DFT results

* BaSr3O4 (Cmmm): DFT-HSE06 calculated bandgap energy 4.16 eV
* Zr4GaSi (I422): DFT-r2SCAN closest Ga–Si contact distance 2.69 Å, closest Zr–Ga contact distance 2.85 Å
* Ag3 Bi1 F6 (P2$_1$/c, No. 14): DFT-r2SCAN silver 4d occupation number per atom 9.9, DOS-weighted average of E − E$_{VBM}$ over occupied Ag 4d states -1.24 eV, bismuth 6s occupation number per atom 1.9, DOS-weighted average of E − E$_{VBM}$ over occupied Bi 6s states -8.45 eV, bismuth 6p occupation number per atom 1.0, DOS-weighted average of E − E$_{VBM}$ over occupied Bi 6p states -5.37 eV
* Ca1 Cl6 In2 Mn1 (R$\bar{3}$, No. 148): r2SCAN+U+rVV10 energy above hull (E$_{hull}$) 27 meV atom⁻¹, density ρ 3.33 g cm⁻³